DFT results

the bond-breaking step Ir(CH₂CHCH₂)₃* → Ir(CH₂CHCH₂)₂(CH₂CHCH)* + hydrogen adatom on iridium (111) with a preadsorbed CO density of 5.6 nm⁻² (1.61 nm² surface supercell) was studied in harmonic transition-state theory on r2SCAN+rVV10//rev-vdW-DF2 (remark: the same calculation in rev-vdW-DF2 missed its lab check on clean surfaces' barriers; the barrier may be too high, as the path starts above the reactants' lowest state; any barrier to entering the layer is left out; may be too fast, as any rise to the separated fragments isn't counted), where its log10 of the unblocked reaction probability per gas-surface encounter at 300 °C (no blocking by the layer) equals 0.0.
Within harmonic transition-state theory on r2SCAN+rVV10//rev-vdW-DF2, the surface reaction MoO₂Cl₂_ads → MoOCl₂_ads + O_ads on Mo(321) with 5.4 × 10¹⁴ cm⁻² of preadsorbed Al (1.11 nm² surface supercell) (remark: the same calculation in rev-vdW-DF2 missed its lab check on clean surfaces' barriers; may be too fast, as any rise to the separated fragments isn't counted) is found to have a log10 of the probability of reaction per surface impingement from the gas at 300 °C of 0.0.
the reaction Co(acac)2* → Co(CH3C(O)CHC(CH2)O)(acac)* + H* on Co/Si-terminated CoSi(100) precovered with 6.4 Cl per nm² (1.56 nm² cell, acac: acetylacetonate) was studied in harmonic transition-state theory on rev-vdW-DF2 (remark: this method missed its lab check on clean surfaces' barriers; any barrier to entering the layer is left out; may be too fast, as any rise to the separated fragments isn't counted), where its log10 of the unblocked reaction probability per gas-surface encounter at 300 °C (no blocking by the layer) equals -8.5.
Within harmonic transition-state theory on r2SCAN+rVV10//rev-vdW-DF2, the reaction Ru(Me-amd)2(CO)2* → Ru(Me-amd)(CO)2* + Me-amd* on Al-terminated RuAl(100) precovered with 1.9 Me-amd per nm² (1.61 nm² cell, Me-amd: N,N'-dimethylacetamidinate) (remark: the same calculation in rev-vdW-DF2 missed its lab check on clean surfaces' barriers; any barrier to entering the layer is left out; DFT didn't follow the whole path; may be too fast, as any rise to the separated fragments isn't counted) is found to have a log10 of the unblocked reaction probability per gas-surface encounter at 300 °C (no blocking by the layer) of 0.0.
the reaction HCOOH* → HCOO* + H* on Ru(10-15) precovered with 2.2 tmm per nm² (1.35 nm² cell, tmm: trimethylenemethane) was studied in harmonic transition-state theory on r2SCAN+rVV10//rev-vdW-DF2 (remark: the same calculation in rev-vdW-DF2 missed its lab check on clean surfaces' barriers; the layer has a lower arrangement that the search missed; the barrier may be too high, as the path starts above the reactants' lowest state; counts from the reactant's rearranged layer; the top may be too high, as its layer is in a higher form than the reactant's; the search may have missed a lower arrangement of the layer; any barrier to entering the layer is left out), where its log10 of the unblocked reaction probability per gas-surface encounter at 300 °C (no blocking by the layer) equals 0.0.
Si₃H₈* → SiH₃SiH₂SiH₂* + H* on Cl-precovered, Si-terminated NbSi₂(101̄2) (9.1 Cl/nm²) (1.53 nm² surface supercell) was studied in harmonic transition-state theory on rev-vdW-DF2 (remark: this method missed its lab check on clean surfaces' barriers; the layer has a lower arrangement that the search missed; the surface itself rearranges; the layer rearranges into a higher form than its reference, and a lower one may exist; the search may have missed a lower arrangement of the layer; may include a further rebuilding of the surface; the barrier may be far too high, as the top wasn't joined to the reactant; getting through the layer probably has a higher barrier; no saddle, as the path falls straight to the products; further bonds break past the saddle), where its log10 of the unblocked reaction probability per gas-surface encounter at 300 °C (no blocking by the layer) equals -8.1.
the reaction Si2H6* → 2 SiH3* on Ni/Si-terminated NiSi(111) precovered with 1.9 (EtCp) per nm² (1.54 nm² surface supercell) was studied in harmonic transition-state theory on rev-vdW-DF2 (remark: this method missed its lab check on clean surfaces' barriers; the barrier may be far too high, as the top wasn't joined to the reactant; any barrier to entering the layer is left out; no saddle, as the path falls straight to the products), where its log10 of the unblocked reaction probability per gas-surface encounter at 300 °C (no blocking by the layer) equals -4.3.
the reaction Pt(CH3)3(Cp)* → Pt(CH3)3* + (Cp)* on Si-terminated PtSi(011) (axes b < a < c) precovered with 17.7 Pt per nm² (1.58 nm² surface supercell) was studied in harmonic transition-state theory on RPBE//rev-vdW-DF2 (remark: the barrier may be far too high, as the path may not begin at the reactant's lowest pose; the surface itself rearranges; may be too fast, as any rise to the separated fragments isn't counted), where its log10 of the probability of reaction per surface impingement from the gas at 300 °C equals -13.8.
SiHCl₃* → SiCl₃* + H* on I-precovered, Si-terminated TaSi₂(101̄2) (6.5 I/nm²) (1.53 nm² surface supercell) was studied in harmonic transition-state theory on optB88-vdW//rev-vdW-DF2 (remark: the same calculation in rev-vdW-DF2 missed its lab check on clean surfaces' barriers; the barrier may be too high, as the path starts above the reactants' lowest state; the surface itself rearranges; the layer rearranges into a higher form than its reference, and a lower one may exist; the search may have missed a lower arrangement of the layer; may be too fast, as any rise to the separated fragments isn't counted), where its log10 of the unblocked reaction probability per gas-surface encounter at 300 °C (no blocking by the layer) equals -28.0.
the reaction Cu(hfac)(vtms)* → Cu(CF3C(O)CC(CF3)O)(vtms)* + H* on Al-terminated θ-CuAl2(001) precovered with 1.6 hfac per nm² (1.83 nm² cell, hfac: hexafluoroacetylacetonate, vtms: vinyltrimethylsilane, SiC5H12) was studied in harmonic transition-state theory on RPBE//rev-vdW-DF2 (remark: the surface itself rearranges; the layer rearranges into a higher form than its reference, and a lower one may exist; may be too fast, as any rise to the separated fragments isn't counted), where its log10 of the unblocked reaction probability per gas-surface encounter at 300 °C (no blocking by the layer) equals -34.2.
Within harmonic transition-state theory on optB88-vdW//rev-vdW-DF2, the elementary step AlI₃* → AlI₂* + I* on NiAl(110) (Al/Ni termination, CO precoverage 8.5 nm⁻²) (0.94 nm² surface supercell) (remark: the same calculation in rev-vdW-DF2 missed its lab check on clean surfaces' barriers; any barrier to entering the layer is left out; may be too fast, as any rise to the separated fragments isn't counted) is found to have a log10 of the unblocked reaction probability per gas-surface encounter at 300 °C (no blocking by the layer) of -5.6.
Within harmonic transition-state theory on r2SCAN+rVV10//rev-vdW-DF2, CH₃CH₂I(ads) → C₂H₅(ads) + I(ads) on acetylacetonate-covered Rh(111) (1.9 ligands/nm²) (1.57 nm² cell, acac: acetylacetonate) (remark: the same calculation in rev-vdW-DF2 missed its lab check on clean surfaces' barriers; any barrier to entering the layer is left out; the slab's lower magnetic state isn't used) is found to have a log10 of the unblocked reaction probability per gas-surface encounter at 300 °C (no blocking by the layer) of 0.0.
the reaction AlH3(N(CH3)3)* → AlH2(N(CH3)3)* + H* on Al/Ir-terminated IrAl(110) precovered with 6.8 Cl per nm² (1.02 nm² cell) was studied in harmonic transition-state theory on rev-vdW-DF2 (remark: this method missed its lab check on clean surfaces' barriers; the saddle has no imaginary mode on a rigid slab; any barrier to entering the layer is left out; may be too fast, as any rise to the separated fragments isn't counted), where its log10 of the unblocked reaction probability per gas-surface encounter at 300 °C (no blocking by the layer) equals 0.0.
Within harmonic transition-state theory on optB88-vdW//rev-vdW-DF2, the reaction AlCl3* → AlCl2* + Cl* on Al-terminated γ-TiAl(110) precovered with 4.4 N(CH3)2 per nm² (1.37 nm² cell) (remark: the same calculation in rev-vdW-DF2 missed its lab check on clean surfaces' barriers; the saddle has no imaginary mode on a rigid slab; the layer rearranges into a higher form than its reference, and a lower one may exist; any barrier to entering the layer is left out; may be too fast, as any rise to the separated fragments isn't counted) is found to have a log10 of the unblocked reaction probability per gas-surface encounter at 300 °C (no blocking by the layer) of -0.1.
the reaction AlH(CH3)2* → AlH(CH3)* + CH3* on Al-terminated Al3Ta(110) precovered with 7.2 Br per nm² (1.4 nm² cell) was studied in harmonic transition-state theory on rev-vdW-DF2 (remark: this method missed its lab check on clean surfaces' barriers; the layer has a lower arrangement that the search missed; the surface itself rearranges; counts from the reactant's rearranged layer; the top may be too high, as its layer is in a higher form than the reactant's; may include a further rebuilding of the surface; any barrier to entering the layer is left out), where its log10 of the unblocked reaction probability per gas-surface encounter at 300 °C (no blocking by the layer) equals -2.3.
Within harmonic transition-state theory on RPBE//rev-vdW-DF2, SiH₂I₂* dissociation to SiHI₂* + H* over Br-precovered (8.8 nm⁻²), Si-terminated C54-TiSi₂(111) (1.36 nm² surface supercell) (remark: the layer has a lower arrangement that the search missed; the barrier may be too high, as the path starts above the reactants' lowest state; the surface itself rearranges; counts from the reactant's rearranged layer; the top may be too high, as its layer is in a higher form than the reactant's; the search may have missed a lower arrangement of the layer; may include a further rebuilding of the surface; the layer is metastable) is found to have a log10 of the unblocked reaction probability per gas-surface encounter at 300 °C (no blocking by the layer) of -30.4.
the reaction ScCp2Cl* → Sc(cyclo[CCHCHCHCH])CpCl* + H* on Al/Sc-terminated Al3Sc(111) precovered with 2.5 (Cp) per nm² (2.03 nm² surface supercell) was studied in harmonic transition-state theory on rev-vdW-DF2 (remark: this method missed its lab check on clean surfaces' barriers; the surface itself rearranges; any barrier to entering the layer is left out; may be too fast, as any rise to the separated fragments isn't counted), where its log10 of the unblocked reaction probability per gas-surface encounter at 300 °C (no blocking by the layer) equals -6.4.
the reaction SiH3CH3* → CH3* + SiH3* on Ni-terminated δ-Ni2Si(100) (axes b < a < c) precovered with 2.9 PF3 per nm² (1.05 nm² surface supercell) was studied in harmonic transition-state theory on RPBE//rev-vdW-DF2 (remark: the barrier may be too high, as the path starts above the reactants' lowest state; the layer rearranges into a higher form than its reference, and a lower one may exist), where its log10 of the unblocked reaction probability per gas-surface encounter at 300 °C (no blocking by the layer) equals -11.5.
Within harmonic transition-state theory on RPBE//rev-vdW-DF2, Al(C₂H₅)₃_ad → Al(C₂H₅)₂_ad + C₂H₅_ad on Ti-precovered Al₃Ti(110) (Al-term., 17.9 Ti_ad/nm²) (1.4 nm² surface supercell) (remark: the program warned about an electronic state; no saddle, and the path may rise further; may be too fast, as any rise to the separated fragments isn't counted) is found to have a log10 of the probability of reaction per surface impingement from the gas at 300 °C of 0.0.